Simulation summary

In the lab, Al3Zr (I4/mmm) shows a resistivity of 17 μΩ cm (293 K). Within r²SCAN, cubic Al3Zr is found to have a bulk resistivity at room temperature of 9.9 μΩ cm.

Within linear response in r2SCAN, Mo2ScB6 [R-3m, no. 166] is found to have an electron-phonon coupling strength of 0.28.

In3TlI2Br2 [Pmm2, no. 25] was studied in r2SCAN+rVV10, where its enthalpy of formation equals -0.68 eV per atom.

TaNa2H5 [R-3m, no. 166] was studied in r²SCAN, where its total magnetic moment per atom equals 0.00 μ_B/atom.